* Cl-precovered Rh(111) (4.0 Cl per nm²) with adsorbed H₂, in-plane cell area 1.01 nm²: optB88-vdW//rev-vdW-DF2 (remark: the same calculation in rev-vdW-DF2 missed its lab check on clean surfaces; it may split as it lands) coverage-induced change in adsorption energy from the clean surface (positive if weaker) 0.13 eV
* Ni(CO)₄(ads) on (Ni,Si)-terminated NiSi(111) (Si precoverage = 2.6 atoms/nm²), in-plane cell area 1.16 nm²: r2SCAN+rVV10//rev-vdW-DF2 (remark: the same calculation in rev-vdW-DF2 missed its lab check on clean surfaces; an adsorbed state may be short-lived; it binds differently on the clean surface) coverage-induced change in adsorption energy from the clean surface (positive if weaker) 1.02 eV
* Ti(N(CH3)2)4 adsorbed on Si-terminated C54-TiSi2(111) precovered with 8.8 Si per nm², 1.82 nm² cell: r2SCAN+rVV10//rev-vdW-DF2 (remark: the same calculation in rev-vdW-DF2 missed its lab check on clean surfaces; the search may have missed a lower arrangement of the layer; it binds differently on the clean surface) coverage-induced change in adsorption energy from the clean surface (positive if weaker) 0.14 eV
* N₂H₄ adsorbed on the MeCp-precovered Ir(111) surface (1.2 MeCp/nm²), in-plane cell area 1.61 nm²: optB88-vdW//rev-vdW-DF2 (remark: the same calculation in rev-vdW-DF2 missed its lab check on clean surfaces; the clean surface's cell may differ in width) coverage-induced change in adsorption energy from the clean surface (positive if weaker) 0.24 eV
* cyclo[C(CHCH3)CHCHCHCH] adsorbed on Si-terminated CoSi2(111) precovered with 16.1 Si per nm², in-plane cell area 1.49 nm²: RPBE//rev-vdW-DF2 (remark: the same calculation in rev-vdW-DF2 missed its lab check on clean surfaces; the clean surface's cell may differ in width) coverage-induced change in adsorption energy from the clean surface (positive if weaker) -0.52 eV
* Ru(chd) adsorbed on Ru(0001) precovered with 1.9 C6H6 per nm², 1.59 nm² cell, chd: 1,3-cyclohexadiene: rev-vdW-DF2 (remark: this method missed its lab check on clean surfaces; the clean surface's cell may differ in width) coverage-induced change in adsorption energy from the clean surface (positive if weaker) 0.39 eV
* MoO2Br2 adsorbed on Mo(110) precovered with 7.1 CH3 per nm², 1.12 nm² cell: r2SCAN+rVV10//rev-vdW-DF2 (remark: the same calculation in rev-vdW-DF2 missed its lab check on clean surfaces; it may split as it lands) coverage-induced change in adsorption energy from the clean surface (positive if weaker) 2.31 eV
* Al(CH₃)₃/NiAl(110) (Al/Ni termination, Cp precoverage 3.7 nm⁻²), in-plane cell area 1.64 nm²: RPBE//rev-vdW-DF2 (remark: the same calculation in rev-vdW-DF2 missed its lab check on clean surfaces; it may split as it lands; the clean surface's cell may differ in width; it binds differently on the clean surface) coverage-induced change in adsorption energy from the clean surface (positive if weaker) 0.08 eV
* Al(C2H5)3 adsorbed on Al-terminated θ-CuAl2(001) precovered with 4.1 C2H5 per nm², 1.46 nm² cell: optB88-vdW//rev-vdW-DF2 (remark: the same calculation in rev-vdW-DF2 missed its lab check on clean surfaces; the surface itself rearranges; it binds differently on the clean surface) coverage-induced change in adsorption energy from the clean surface (positive if weaker) 0.43 eV
* Al(CH3)3 adsorbed on Al/Sc-terminated Al3Sc(111) precovered with 2.5 acac per nm², 2.03 nm² cell, acac: acetylacetonate: rev-vdW-DF2 (remark: this method missed its lab check on clean surfaces; the layer rearranges into a higher form than its reference, and a lower one may exist; the clean surface's cell may differ in width) coverage-induced change in adsorption energy from the clean surface (positive if weaker) 0.18 eV
* MoOCl4 adsorbed on Si-terminated tetragonal MoSi2(112) precovered with 7.3 H per nm², 1.24 nm² cell: RPBE//rev-vdW-DF2 (remark: the same calculation in rev-vdW-DF2 missed its lab check on clean surfaces; the layer rearranges into a higher form than its reference, and a lower one may exist; the surface itself rearranges; it may split as it lands) coverage-induced change in adsorption energy from the clean surface (positive if weaker) 0.94 eV